Calculated properties

Formula & Space group & Case & Method & Remark & Result \\
\hline
gas-phase abstraction Pt(CH3)2(cod) + O → Pt(CH2)(CH3)(cod) + OH & - & cod: 1,5-cyclooctadiene & r2SCAN-D4//ωB97X-D3(BJ) & the same calculation in ωB97M-V missed its lab check on activation energies; the saddle lies below the separated products & activation enthalpy at 298 K relative to the separated reactants on the triplet surface -57.9 kJ mol⁻¹ \\
CH3CH2CH3 adsorbed on Al/Cu-terminated θ-CuAl2 (101) slab & - & - & detailed balance with unit sticking on r2SCAN+rVV10//rev-vdW-DF2 & the same calculation in rev-vdW-DF2 missed its lab check on binding energies & log10 k_des (s⁻¹) at 200 °C 12.4; log10 k_des (s⁻¹) at 300 °C 12.7; log10 k_des (s⁻¹) at 400 °C 12.9 \\
amorphous oxide of Ga and Zn in the atomic ratio 2:1 & - & Zn atom (bonded to 4 O at 1.92 to 2.05 Å), quenched, defect-free, sample ID 4 & HSE06 on r2SCAN geometries & such values missed their lab check; a learned potential made the glass & ⁶⁷Zn quadrupole coupling C_Q (eQV_zz/h) -10.7 MHz \\
rock-salt MgO with 1 Zn for Mg in 16 formula units & - & stress-free, space group Im-3m, pseudocubic axes a ≤ b ≤ c & LDA & the same calculation in PBEsol on the r2SCAN+rVV10 structure missed its lab check & electronic contribution to the permittivity along a 3.20; clamped-ion permittivity along the b axis 3.20; ε_∞ along c 3.20 \\
ordered Sc0.125Al0.875N & No. 8 & Ir_Al center, alloy with ordered site occupancy, 2a crystallographic site with 4 adjacent nitrogen atoms, 1.91 Å away on average & r2SCAN with HSE06 band edges & a charge may not be stable; the carriers may be the host's own & highest stable charge state 3 e \\
an extra O atom in amorphous Ta39Al14N47 & - & mean over cells & r2SCAN on a learned potential's geometries & a lower path may have been missed; an unconverged hop may be higher; a learned potential made the glass & average site-to-site jump length along the minimum-barrier percolating pathway 1.5 Å \\
aminated monoclinic HfO2(001), with 3.8 bridging NH2 and 3.8 bridging OH per nm² & - & etch step *Hf + *OH + HF(g) → *Hf-F + H2O(g) (HF turning OH into H2O), 1.06 nm² cell & ωB97M-V//r2SCAN+rVV10 & not checked against measurements; a higher saddle may lie on the way; other bonds change too; the path doesn't form the gaseous product; the surface is metastable, as it has a lower form & overall energy barrier, desorption included (largest energy rise from any state to any later state) 0.37 eV \\
amorphous oxide of In and Ga in the atomic ratio 1:2 & - & O atom (bonded to 3 In and 1 Ga at 2.09 to 2.40 Å), quenched, defect-free, sample ID 7 & r²SCAN & such values missed their lab check; a learned potential made the glass & oxygen-17 quadrupolar coupling C_Q 3.70 MHz; electric field gradient asymmetry parameter 0.07 \\
ordered AlSb0.125As0.875 & No. 216 & Nb_Al center, ordered alloy, 16e site, 4 As neighbours at a mean 2.48 Å & r2SCAN with HSE06 band edges & - & zero-phonon line energy E_ZPL for capture of an electron by the defect with charge +1 1.17 eV; reorganization energy for electron capture by the q = +1 defect 0.13 eV; average phonon energy for electron capture in charge state +1 38 meV; HR factor S, lower limit (e⁻ capture, charge state +1) 3.4; classical electron capture barrier ΔE_b (initial charge +1) 2.05 eV; emission FWHM at 300 K for electron capture in charge state +1 0.21 eV \\
unmodified silver (111) & - & ordered monolayer of the phosphonic acid C11H23O3P (R-PO(OH)2 → RPO3H* + ½ H2, R = undec-10-enyl) & r2SCAN+rVV10 on rev-vdW-DF2 geometries & not checked against measurements; a small difference, which magnifies errors & incremental reaction energy per added molecule (3.47 → 3.97 nm⁻², negative if exothermic) -2.6 eV; incremental reaction energy per added molecule (3.97 → 4.63 nm⁻², negative if exothermic) -2.0 eV \\
C on N's site with added H near the interface of Al2O3 on GaN(0001) & - & interface 1 (Al2O3 on Ga-polar GaN(0001)), 1.5 Å into the GaN & HSE & one site in one model; a metastable level; its depth differs with its charge; this method missed its lab check & defect transition level (+1/0) above E_V of GaN 0.38 eV \\
4H-SiC(11-20) dosed from the pristine state to 3.7 adsorbed HBr per nm² & - & A = 1.07 nm² per surface cell & r2SCAN+rVV10 & - & mean net atomic charge (Bader) of added H with 1 C neighbors 0.08 e; r(H-C), average bond length for added H atoms bonded to 1 C 1.096 Å \\
amorphous In-Ga-Zn oxide (In:Ga:Zn = 1:1:2) & - & O atom (neighbours Zn at 1.88 Å (which has 4 O), Zn at 2.04 Å (4 O), In at 2.12 Å (6 O), Zn at 2.14 Å (5 O)), defect-free, quenched sample 6, 1 eV broadening, energy scale calibrated to ZnO's measured peak & r2SCAN with half a core hole & such values missed their lab check; a learned potential made the glass & O K-edge XANES onset energy at σ = 0.25 Mb 531.81 eV; O K-edge XAS centroid (528–548 eV) 538.64 eV; E_peak (O K-edge XAS, peak 1 of 3) 534.3 eV; energy of the 2nd of 3 maxima in the oxygen K-edge X-ray absorption spectrum 537.8 eV; energy of the 3rd of 3 peaks in the O K-edge XAS spectrum 544.4 eV \\
hydrogen-occupied oxygen vacancy (one H) in a-In-Ga-Zn-O, metal atomic ratio In:Ga:Zn = 1:3:2 & - & average over sites & DD-PBE0 + transition-state theory with r2SCAN prefactors & a learned potential made the glass; not checked against measurements & lg(k/s⁻¹) for the lowest-barrier H jump from metal to metal at 400 °C in charge state +1 0.4 \\
amorphous Ga-Zn oxide (Ga:Zn = 1:2) & - & O atom (bonded to 4 Zn at 1.92 to 2.10 Å), defect-free, quenched sample 5 & r²SCAN & such values missed their lab check; a learned potential made the glass & oxygen-17 quadrupolar coupling C_Q 2.61 MHz; electric field gradient asymmetry parameter 0.80 \\
Ga2O3 in the amorphous phase & - & O atom (bonded to 3 Ga; 3.05 Å from the defect) at an O vacancy with one H 2.1 Å away (charge -1; as H on metal; the missing O was bonded to 3 Ga; the metals nearest to the vacant site are Ga at 1.4 Å, Ga at 1.6 Å, Ga at 2.2 Å, Ga at 3.2 Å and Ga at 3.6 Å) & r²SCAN & not checked against measurements; a learned potential made the glass; metals trap two of the electrons; without the cell's charged background, about 0.2 eV higher per unit of positive charge; with the core hole its sign may differ & initial-state chemical shift of the O 1s binding energy from its mean in the defect-free film 0.03 eV; ΔE_B(O 1s, initial state) with respect to the same site in the defect-free cell -0.02 eV \\